Simulation summary

| compound | space group | case | method | remark | result |
|---|---|---|---|---|---|
| Re3N | P-6m2 | (11-20) surface, 5.6 Å film | LDA | - | mean density of states in a window of roughly ±0.2 eV centred on E<sub>F</sub> 0.651 states/eV per atom |
| monoclinic Co<sub>2</sub>Ag<sub>2</sub>Al<sub>3</sub>(010) surface | Cm | 5.7 Å film | SCAN | doubtful: it includes the strain energy of another functional's geometry | E<sub>surf</sub> 1.9 J/m² |